First-principles data

- zinc-blende GaAs (F-43m), Ga on As's site next to Ga on As's site, charge 0, spin 1, about Cs symmetry, nucleus: Ga with 4 As at 2.45 to 2.47 Å, 6.13 Å from the atom with the most spin: DD-PBE0 on HSE06 geometries (remark: the ground state is unsure; the isotropic part lacks core polarization) Fermi contact term for ⁶⁹Ga 25.6 MHz, b(⁶⁹Ga) (axial hf term, A∥ = a + 2b) 6.01 MHz
- gaseous Cr(OH), name: hydroxochromium: binary-encounter-Bethe (BEB) theory on G0W0 levels//ωB97X-D3(BJ) (remark: not checked against measurements) σ_max (total electron-impact ionization) 7.07 Å², electron energy at the ionization cross section maximum 86 eV
- H3PO4 attack on an AlF2(H2O)-OAl(OH)2(H2O) cluster representing Al2O3 with Al–O bond rupture in aqueous medium, 3 additional explicit water molecules, 1 M etchant, pathway in which the metal first binds the incoming group: LC-ωPBE-D3(BJ)/SMD//B3LYP-D4 (remark: this method missed its lab check; the change with temperature is unreliable; the metal has fewer neighbors than in many solids, so may react far more easily than its film; the metal may hold too few waters; ωB97M-V's barriers on metals are below measured ones; forms with a further bridge, which can be much lower, were left out) log₁₀(k_TST/s⁻¹) per bond (80 °C, [etchant] = 1 M) 7.2, log₁₀(k_TST/s⁻¹) per bond (160 °C, [etchant] = 1 M) 8.2
- surface reaction SiI3N(C(CH3)(NCH(CH3)2))(CH(CH3)2)(ads) → iPr-amd(ads) + SiI3(ads) on the Co/Si termination of CoSi2(110), iPr-amd: N,N'-diisopropylacetamidinate: optB88-vdW//rev-vdW-DF2 (remark: not checked against measurements; a lower, chelated state may have been missed) energy change of the surface reaction, each species adsorbed on its own -1.90 eV
- amorphous In-Ga-Zn oxide (In:Ga:Zn = 4:1:1), In atom (bonded to 5 O at 2.07 to 2.33 Å), defect-free, quenched sample 7: DFT (r2SCAN) (remark: such values missed their lab check, which had only other elements; a learned potential made the glass) indium-115 quadrupolar coupling C_Q 81 MHz, quadrupolar asymmetry 0.24
- reaction of Si(NH2)(NHSiH3)3 with H3PO4 in aqueous solution to form NH3 and Si(NHSiH3)3(OP(O)(OH)2), 1 mol dm⁻³ in pure water, undissociated forms, no explicit solvent: r²SCAN-D4/SMD//B3LYP-D4 (remark: checked against only a few measurements) reaction free energy at 25 °C -50.5 kJ/mol
- a-InGaZnO4 (cooling rate 3 K/ps), Ga atom (bonded to 4 O; 3.61 Å from the defect) at interstitial H (charge -1; as H on metal; nearest metals Ga at 1.8 Å, In at 1.9 Å, Ga at 2.6 Å, In at 2.8 Å and Zn at 3.5 Å): DFT (r2SCAN) (remark: such values missed their lab check; a learned potential made the glass; usually not the lowest form at this charge; includes a lasting rearrangement of the glass) ⁷¹Ga C_Q -19.5 MHz, quadrupolar asymmetry 0.79
- gaseous Ti(allyl)Cl3, name: (allyl)trichlorotitanium: binary-encounter-Bethe (BEB) theory on G0W0 levels//ωB97X-D3(BJ) (remark: not checked against measurements) Maxwellian-averaged ionization rate coefficient at an electron temperature of 2 eV 4.9e-16 m³/s, Maxwellian-averaged ionization rate coefficient at an electron temperature of 3 eV 4.3e-15 m³/s, Maxwellian-averaged ionization rate coefficient at an electron temperature of 5 eV 2.9e-14 m³/s, Maxwellian-averaged ionization rate coefficient at an electron temperature of 10 eV 1.5e-13 m³/s
- bare (110)-oriented tantalum surface, surface Ta atom (bonded to 2 H and 10 Ta; level with the adsorbate-free surface's top heavy atom; one of 2 alike) beside reacted AsH3 (split into As (on Ta) and 3 × H (on Ta)), surface concentration Γ = 0.81 nm⁻²: r²SCAN on r²SCAN+rVV10 geometries (remark: other products may be lower) ground-state Bader charge of Ta 0.32 e, Bader charge on core-ionised Ta, counting the hole's positive charge -0.39 e, CLS_max − CLS_min for Ta 4f7/2 over like atoms (initial state) 0.12 eV
- elementary step MoO2F2* + Al* ⟶ MoO2F* + AlF* on Al-precovered Mo(110) at 14.3 Al per nm², slab area 1.12 × 10⁻¹⁴ cm² per cell: harmonic transition-state theory on r²SCAN+rVV10//rev-vdW-DF2 (remark: the same calculation in rev-vdW-DF2 missed its lab check on clean surfaces' barriers; an adsorbed state may be short-lived; it may split as it lands; the path may rise further; only an estimate, as no saddle converged; may be too fast, as any rise to the separated fragments isn't counted; further bonds break past the saddle) log10 of the forward rate coefficient in s⁻¹ per surface site at 200 °C, for unit coverages of the reactants 1.6, log10 of the forward rate coefficient in s⁻¹ per surface site at 300 °C, for unit coverages of the reactants 3.7, log10 of the forward rate coefficient in s⁻¹ per surface site at 400 °C, for unit coverages of the reactants 5.2
- rhombohedral lanthanum aluminate (R-3c, rhombohedral), Au at an interstitial site (Au_{i}), under the most favourable growth conditions for the dopant, Δμ_Au = 0 eV relative to the elemental phase: r²SCAN with HSE06 band edges (remark: a lower state may be missing; an unsure finite-size correction; not checked against measurements) charge-state +3 formation energy (E_F at the VB maximum) 2.57 eV
- isolated Co(ads) on biaxially strained Rh(111) (ε = −3%, compressive): r²SCAN+rVV10 (remark: this method missed its lab check on metal adatoms; the slab's magnetism may be an artefact) E_ads (vs. isolated atom, negative = bound) -3.762 eV